Calculated properties

DFT-PBE gives ordered Ta0.5Nb0.5N [C2, no. 5] an average distance from N to its 5 nearest neighbors of 2.151 angstrom. DFT-PBEsol gives VNbTaC2N [Pm, no. 6] an average distance from N to its 5 nearest neighbors of 2.095 angstrom and an average distance from C to its 5 nearest neighbors of 2.115 angstrom.